Simulation summary

Compound & Symmetry & Method & Remark & Highest zone-center phonon frequency [cm-1] \\
\hline
Ag3CuIn2Sn2 & Pm & PET-OMat-S (machine-learned potential) & without LO-TO splitting & 150 \\
monoclinic ordered Hf$_{0.625}$Ti$_{0.375}$N & C2/m, #12 & MACE-MPA-0 (machine-learned potential) & without LO-TO splitting & 555 \\